Simulation summary

hexagonal GaN, V$_{\mathrm{Ga}}$-V$_{\mathrm{N}}$ pair, charge +1, spin 1/2, about C1 symmetry, nucleus: Ga with 4 N at 1.94 to 1.95 Å, 3.5 Å from the atom with the most spin by r²SCAN on HSE06 geometries => nuclear quadrupole coupling constant (NQCC) of gallium-69 -2.29 MHz, Voronoi spin population of the atom -0.002 electrons